First-principles data

Calculations on the reaction GaH(NH2)(g) + e⁻ → GaH⁺(g) + NH2⁻(g) + e⁻ with B2GP-PLYP-D3(BJ)//ωB97X-D3(BJ) (remark: not checked against measurements) yield a reaction threshold energy from thermochemistry at 0 K of 9.92 eV.
With RPBE//rev-vdW-DF2, we obtain for the reaction CHOH* → CH* + OH* on Al/Ni-terminated NiAl(110) (remark: not checked against measurements) a ΔE_r (each adsorbed species calculated separately) of -1.13 eV.
Calculations on CH3NC(CH3)NCH2_ads on rhodium (111) with detailed balance with unit sticking on RPBE//rev-vdW-DF2 (remark: the same calculation in rev-vdW-DF2 missed its lab check on binding energies) yield a log10(k_des/s⁻¹) at 200 °C of 5.0, a log10(k_des/s⁻¹) at 300 °C of 7.4 and a log10(k_des/s⁻¹) at 400 °C of 9.1.
With scalar-relativistic r2SCAN, we obtain for the Sc–Kr pair (neutral atoms, isolated) (Sc → Kr (at rest), vs. E_lab, classical scattering on the repulsive part of V(r), lowest state found) (remark: not checked against measurements) an elastic stopping cross section at 154 eV of 303 eV Å², an elastic stopping cross section at 461 eV of 527 eV Å², an elastic stopping cross section at 1536 eV of 858 eV Å² and an elastic stopping cross section at 4609 eV of 1250 eV Å².
Calculations on the reaction Mo(CO)2(NO)* → Mo(CO)(NO)* + CO* on Mo(110) with rev-vdW-DF2 (remark: the barrier may be far too high, as the path may not begin at the reactant's lowest pose) yield a length of the breaking Mo-C bond in the transition state of 3.09 Å, an imaginary frequency of the transition state (magnitude, rigid slab) of 56 cm⁻¹, a net adsorbate charge at the transition state from Bader analysis of -2.48 e and a zero-point energy correction to the forward activation energy of 0.01 eV.
Calculations on the etch step (*Si)SiHCl2 + HF(g) + H2O(g) → *SiH + H2O(g) + SiHCl2F(g) (HF breaking the last Si-Si back bond, with H2O as the proton's relay) on slab of Si(111) whose top-layer atoms are each capped with one H (simulation cell of 1.15 nm²) with HSE06-D3(BJ)//r2SCAN+rVV10 (remark: its k-points omit Γ, so the gap may be too wide) yield a bottom of the slab's unoccupied states relative to vacuum at the end of the step, with any evolved gas removed of -3.43 eV.
Calculations on the gas-phase ion-pair formation e⁻ + ZrCl3(OPh) → ZrCl2(OPh)⁺ + Cl⁻ + e⁻ with r2SCAN-D4//ωB97X-D3(BJ) (remark: not checked against measurements) yield a reaction threshold energy from thermochemistry at 0 K of 8.48 eV.
With DD-PBE0, we obtain for an O vacancy in amorphous In-Ga-Zn oxide (In:Ga:Zn = 2:1:2) (mean over sites) (remark: a learned potential made the glass; not checked against measurements) an E_m,min for one vacancy hop, q = +2 of 0.61 eV.
With r²SCAN, we obtain for the platinum thallium arsenide Pt5TlAs (P4/mmm, No. 123) an a-axis length of 4.034 Å and a c-axis lattice parameter of 7.202 Å.
With HSE06, we obtain for V_O near the a-SiO2/a-InGaZnO4 interface, model 2 (distance to interface 2 = 0.5 Å, in a-SiO2, neighbors 1 × Si, 2 × Zn, E_F − E_VBM(a-InGaZnO4) = 0, μ from the O2 molecule) (remark: one site in one model; includes a wider rearrangement of the stack; not converged with the cell's size; not checked against measurements) an E^f (q = +2) of -0.53 eV.
Calculations on the P–Se pair (neutral atoms, isolated) (lowest state found, impact parameter b = 0, vs. E_cm) with scalar-relativistic r2SCAN (remark: not checked against measurements) yield a closest-approach distance at 1 eV of 1.610 Å, a closest-approach distance at 3 eV of 1.555 Å, a closest-approach distance at 10 eV of 1.430 Å, a closest-approach distance at 30 eV of 1.245 Å, a closest-approach distance at 100 eV of 0.973 Å and a closest-approach distance at 300 eV of 0.722 Å.
With rev-vdW-DF2, we obtain for the reaction Ti(CH3CH(CH3)O)4(g) + 3/2 [AlH(CH3)2]2(g) → Al3Ti(s) + 4 CH3C(CH3)O(g) + 3/4 C2H4(g) + 2 H2(g) + 9/2 CH4(g) (remark: this method missed its lab check, putting depositions too far uphill) a reaction energy (electronic) of 4.33 eV, a Gibbs free energy change at 200 °C for gaseous reactants and products each at 1 bar of -1.72 eV, a Gibbs free energy change at 300 °C for gaseous reactants and products each at 1 bar of -2.86 eV and a Gibbs free energy change at 400 °C for gaseous reactants and products each at 1 bar of -3.99 eV.
With r2SCAN+rVV10 with HSE06 band edges, we obtain for a Pb-for-Ge substitution in rhombohedral GeTe (dopant-favourable growth limit, (Δμ_Pb, Δμ_Ge) = (-0.89, 0) eV with respect to the elements) (remark: the defect may not keep this charge in a larger cell; not checked against measurements) a defect formation energy of the -2 charge state for E_F at the valence band edge of 2.23 eV.
With r²SCAN, we obtain for a free-standing 0.38 nm thick (110) film of CoSi2 (Fm-3m) (2 atomic layers) (remark: not checked against measurements) an energy ΔE above the bulk crystalline phase (T = 0 K) of 0.748 eV atom⁻¹ and a surface excess energy based on nominal area at 0 K of 1.80 J/m2.
Calculations on off-center O_Pd in palladium silicide PdSi (Pnma, No. 62) with r²SCAN yield a point-defect relaxation volume from a 192-site supercell calculation of -1.3 Å3, a nearest defect atom–Si distance of 1.75 Å, a displacement of the O defect atom from its site center of 1.30 Å and a Bader charge of the O defect atom of -1.77 e.
With r2SCAN with HSE06 band edges, we obtain for a Cr-for-B substitution in zinc-blende BP (remark: a further charge may be stable; this method missed its lab check) a max. stable charge state q of 1 e and a lowest charge state that is stable of -1 e.
With scalar-relativistic CCSD(T), we obtain for an isolated pair of neutral H and Cd atoms (lowest electronic state found, relative to the separate atoms) (remark: not checked against measurements) an interatomic potential energy U(r) at r = 0.6 Å of 61.62 eV, an interatomic potential energy U(r) at r = 0.7 Å of 36.15 eV, an interatomic potential energy U(r) at r = 0.8 Å of 21.92 eV, an interatomic potential energy U(r) at r = 0.9 Å of 13.41 eV, an interatomic potential energy U(r) at r = 1 Å of 8.066 eV and an interatomic potential energy U(r) at r = 1.1 Å of 4.632 eV.
With PBEsol on r2SCAN+rVV10 geometries, we obtain for Ca-deficient perovskite CaTiO3 with 1 Ca-site vacancy and 2 Ca-site Y per 8 f.u. (most stable of the arrangements considered, mechanically free, symmetry Pm, pseudocubic a, b, c from shortest to longest) (remark: not checked against measurements) a site-averaged aa component of the Ti Born effective charge tensor of 6.42 e, a mean titanium dynamical effective charge along the b axis of 6.79 e, a mean Ti Born charge Z* parallel to the c axis of 6.49 e, a site-averaged aa component of the O Born effective charge tensor of -2.96 e, a mean oxygen dynamical effective charge along the b axis of -3.07 e and a mean O Born charge Z* parallel to the c axis of -3.01 e.
With r2SCAN-D4//ωB97X-D3(BJ), we obtain for the reactant complex of the gas-phase reaction Al(CH3CH(CH3)O)(CH3)2 + B(OH)(OSiH3)2 → Al(OB(OSiH3)2)(CH3)2 + CH3CH(CH3)OH (singlet; second reactant: a molecular model of boron's hydroxyl; surface modeled: silica) (remark: not checked against measurements) a relative enthalpy ΔH at 298 K (isolated reactants taken as zero) of -122.2 kJ/mol.
Calculations on N diffusion into the Ir(111) surface (starting at the energetically preferred surface site and ending at the preferred site in the first 2.15 Å below the surface, 1.7 N atoms/nm²) with r2SCAN+rVV10 + harmonic transition-state theory on rescaled rev-vdW-DF2 geometries and vibrations yield a log10 k (k in s⁻¹) at 200 °C of -9.8, a log10 k (k in s⁻¹) at 300 °C of -5.8 and a log10 k (k in s⁻¹) at 400 °C of -3.0.
With transition-state theory on rev-vdW-DF2//r2SCAN+rVV10, we obtain for the reaction [C5H7O2]* + Ru(EtCp)2 → EtCp* + [C5H7O2]Ru(EtCp)* (Ru(EtCp)2 = bis(ethylcyclopentadienyl)ruthenium) at a full inhibitor layer of acetylacetone (enol) (bound by Hacac + OH* → C5H7O2* + H2O; 3.1 per nm²) on amorphous Ta2O5 with 4.7×10¹⁴ OH/cm² (1.27 nm² surface unit cell, gas-phase pressure of 10 Pa) (remark: not checked against measurements; a higher saddle may lie on the way; crowded by its periodic images; from a constrained structure, not a true saddle; one patch of a glass that a learned potential made; the constraint may raise the top; the slab has a lower form; with estimated vibrations) a log10 of the rate constant from the adsorbed state in s⁻¹ at 250 °C of -30.2.
Calculations on the reactant complex of the gas-phase reaction HfCl4 + SiF(OH)(OSiH3)2 → Hf(OSiF(OSiH3)2)Cl3 + HCl (singlet; second reactant: a molecular model of a silanol beside a fluoride; surface modeled: silica) with ωB97M-V//ωB97X-D3(BJ) (remark: not checked against measurements) yield a relative enthalpy ΔH at 298 K (isolated reactants taken as zero) of -75.5 kJ/mol.
With r2SCAN+rVV10, we obtain for F(O) substitutional point defect at the 180° domain wall with (010) wall plane in FE orthorhombic Pca2_1 Hf0.5Zr0.5O2 (with the tetragonal pattern reversed and the polar layers in register, which is locally Pbca, cations ordered in planes that alternate along c, charge +1, defect at (0.25, 0.75, 0.25) of the non-polar parent's cell, 3-fold O site, one defect per 53 Å² of wall) (remark: not checked against measurements; uncorrected for its images' field, which can attract the wall) an E_b to the domain wall (positive if attractive) of 0.004 eV and an absolute energy difference between the two domains of 0.000 eV.
With LAK ΔSCF on r2SCAN geometries, we obtain for a Ga atom (neighbours O at 1.81, 1.84 and 1.85 Å; H at 1.58 Å; nearest metal In at 3.01 Å; 1.58 Å from the defect) at an O vacancy holding two H (charge +2; as one H on metal and a hydroxyl; the missing O was bonded to 1 In and 2 Ga; nearest metals Ga at 1.7 Å, Ga at 2.2 Å, In at 2.4 Å, In at 3.2 Å and Ga at 3.4 Å) in amorphous InGaO_x (In/Ga = 3/1) (remark: not checked against measurements; a learned potential made the glass; includes a lasting rearrangement of the glass; without the cell's charged background, about 0.2 eV higher per unit of positive charge) a Ga 2p core-level binding energy shift relative to the Ga average in the defect-free film of 0.22 eV.
With RPBE//rev-vdW-DF2, we obtain for the reaction Ir(acac)3* + H* → Ir(acac)2* + Hacac* on Si-terminated IrSi(011) (axes b < a < c) (Hacac: acetylacetone (enol), acac: acetylacetonate) (remark: this method puts whole depositions too far uphill) a ΔE_r (each adsorbed species calculated separately) of -2.39 eV.
With ωB97M-V//PBE0-D3(BJ), we obtain for the gas-phase reaction SiCl3I → SiCl3 + I a molar enthalpy of reaction at 298 K of 294.8 kJ/mol.
Calculations on the cleavage of the Ge–S bond by H3PO4 in water for the GeH2(OH)-SGeH3 cluster model of GeS2 (explicit solvation by 3 extra waters, 1 molar etchant, direct channel, not via an adduct) with ωB97M-V/C-PCM//B3LYP-D4 (remark: this method missed its lab check) yield a ΔG‡(25 °C, largest rise from reactants or any earlier minimum) of 82.5 kJ/mol and a log10 k (Eyring, per bond, k in s⁻¹, 25 °C, 1 M etchant) of -1.7.
With rev-vdW-DF2, we obtain for F in place of one Ru atom 2.1 Å below the Al/Ru-terminated RuAl(110) surface (F relaxes off the site) (remark: this method missed its lab check on pure metals) a reaction energy for substituting F for Ru, consuming HF(g) and yielding ½ H2(g) and Ru(s) of 1.76 eV and a segregation energy ΔE_seg referenced to a like site 4.2 Å beneath the surface (negative values favour this site) of -0.57 eV.
With transition-state theory on r2SCAN+rVV10, we obtain for the reaction BuSH → SBu* + H* (by S-H scission, opening one of the surface's Si-O bonds; BuSH = butanethiol) on F-terminated amorphous SiO2 (4.1 F nm⁻²) (1.45 nm² surface unit cell, gas-phase pressure of 10 Pa) (remark: this method missed its lab check on sticking probabilities; an unconfirmed saddle; one patch of a glass that a learned potential made; the slab has a lower form; with estimated vibrations) an Arrhenius activation energy E_a with the adsorbed state as initial state, T = 250 °C of 1.63 eV, a log10 of the attempt frequency for reaction from the adsorbed state in s⁻¹ at 250 °C of 12.4, a log10 of the rate constant from the adsorbed state in s⁻¹ at 250 °C of -3.3, a log10 of the rate constant of the reverse reaction in s⁻¹ at 250 °C of 1.7 and a log10 of the forward rate per site in s⁻¹ at 250 °C, ignoring the reverse reaction of -10.7.
With RPBE on rescaled rev-vdW-DF2 geometries, we obtain for F-doped W(100) (one substitutional dopant, site 1.5 Å below the surface) (fluorine relaxes away from the ideal site) (remark: the same calculation in rev-vdW-DF2 missed its lab check on pure metals; metastable, as a structure with a displaced host atom lies over 1 eV lower) a reaction energy for substituting F for W, consuming HF(g) and yielding ½ H2(g) and W(s) of 4.78 eV and a segregation energy ΔE_seg referenced to a like site 4.6 Å beneath the surface (negative values favour this site) of -0.58 eV.
With rev-vdW-DF2//r2SCAN+rVV10, we obtain for the reaction HCl(g) → Cl(surface) + 1/2 H2(g) on Cl adsorbed on clean Cu(111), coverage 13.7 nm⁻² (surface area of 0.66 nm² per cell) (remark: r2SCAN+rVV10 missed its lab check; a rebuilt layer, which a real surface needn't reach) a ΔE_r averaged over coverage from 0 to this value of -0.54 eV.
With B2GP-PLYP-D3(BJ)//ωB97X-D3(BJ), we obtain for the gas-phase dissociative ionization e⁻ + RhI(CO)3 → Rh(CO)3⁺ + I + 2 e⁻ (remark: not checked against measurements) a reaction threshold energy from thermochemistry at 0 K of 10.37 eV.